Computed values

amorphous HfO2 bearing 6.7 fluorine atoms per square nanometer, surface Hf atom (bonded to 3 O and 3 F, and to Cl of the adsorbate; 2.7 Å below the adsorbate-free surface's top heavy atom) beside intact adsorbed TaCl5, surface concentration Γ = 0.84 nm⁻²
functional: HSE06 ΔSCF on r2SCAN+rVV10 geometries
remark: its lab check passed, but had no case like this; one small patch, and a learned potential made the glass; the surface is metastable, as it has a lower form; less sure for a transition metal in a compound
Hf 4f7/2 chemical shift referenced to the substrate's own Hf 4f7/2 line: 0.77 eV